Computed values

At the r²SCAN level, a regular Si-Si bond with added F near the interface of SiO2 on relaxed Si0.5Ge0.5(001) (0.7 Å into the Si0.5Ge0.5 from interface 2) (remark: one site in one model; the passivant doesn't stay bonded at the defect; the same calculation in HSE06 missed its lab check) shows a (+1/-1) charge transition level above the VBM of Si₀.₅Ge₀.₅ of 0.15 eV.